Computed values

compound; case; method; mean Cu-O bond length between added atoms and the substrate [Å]
O-covered fcc Cu(110), 3.7 O atoms nm⁻², random deposition followed by annealing; sample-averaged (N = 2), 108 Å² surface area per cell; r2SCAN; 1.92